Within r2SCAN, interstitial H (charge 0; as H on metal; nearest metals In at 2.1 Å, In at 2.7 Å, In at 2.8 Å, Zn at 3.0 Å and In at 3.4 Å) in a-InGaZnO₄ at a low density of 5.53 g/cm³ (remark: not checked against measurements; a learned potential made the glass; this form is never the stable one in HSE06) is found to have a standard deviation of the full EPR spectrum due to In, Ga and H hyperfine splittings of 34.1 mT, a standard deviation σ of the entire In, Ga and H hyperfine pattern in ESR after removing the nucleus with the largest contribution of 21.4 mT and a spin participation ratio (as a fraction of a cell of about 170 atoms) of 0.018.
Within r2SCAN+rVV10, the band of the scissor of CH2 bonded to C and N (mixed with the antisymmetric deformation of CH3 bonded to C; the higher in wavenumber of 2 such; one mode per cell) at the reacting site after the step Hf(NEtMe)4 → Hf(NEtMe)3* + NEtMe* on bare α-quartz SiO2(0001), closed by siloxane bridges (simulation cell of 1.4 nm²) (remark: not checked against measurements; the product may have lower forms) is found to have an IR intensity per cell from the dynamic dipole normal to the surface of 0.6 km/mol.